Al2O3, primary knock-on oxygen atom, corundum phase, 190 atoms, 0 K, one run, recoil atom 4-fold coordinated by Al, initial kinetic energy 42.8 eV, directed at ≈3° to [11-20] and 24° to the vector toward a coordinating atom, along a line passing 0.2 Å from the O atom 4.8 Å in front by r²SCAN molecular dynamics -> final number of aluminum vacancies (V_Al) 0.00, final number of oxygen vacancies (V_O) 1, residual misplaced atom count (interstitial, shifted or anti-site) 2, N_repl (same-species replacements) 0.00, final displacement of the primary knock-on atom 4.1 angstrom